{"formula": "VMo3N4", "sg": "P-6m2", "xc": "rev-vdW-DF2", "density of states within about 0.2 eV of the Fermi level [states/eV per atom]": 0.373}
{"formula": "CsKScBiS₄", "sg": "P2/m, monoclinic", "xc": "r2SCAN", "density [g/cm³]": 4.288, "mean distance to the nearest neighbour [Å]": 2.834, "lattice constant a [Å]": 7.031, "lattice constant b [Å]": 3.985, "lattice constant c [Å]": 7.986, "β of the conventional cell [°]": 106.4}
{"formula": "AgTeF₆", "sg": "Fm3̄m, cubic", "xc": "r2SCAN", "lattice constant a [Å]": 8.599, "density [g/cm³]": 3.650, "mean distance to the nearest neighbour [Å]": 2.028}
{"formula": "V₃Zn", "sg": "Pm3̄n, cubic", "xc": "MACE-MPA-0 (machine-learned potential)", "lowest optical phonon at the zone centre (negative if imaginary) [cm⁻¹]": -28.51}
{"formula": "Ni₂AuIn", "sg": "P4/mmm, tetragonal", "xc": "r2SCAN", "lowest optical phonon at the zone centre (negative if imaginary) [cm⁻¹]": 99.25}
{"formula": "Ag2SiSTe2", "sg": "Cmc21", "xc": "HSE06", "calculated band gap [eV]": 1.28}
{"formula": "YCu₂Sn", "sg": "Fm3̄m, cubic", "xc": "PBEsol", "remark": "without LO-TO splitting", "highest zone-center phonon frequency [cm⁻¹]": 188}
{"formula": "L12 Ni3Co", "sg": "Pm-3m", "xc": "TPSS", "formation energy [eV per atom]": 0.02}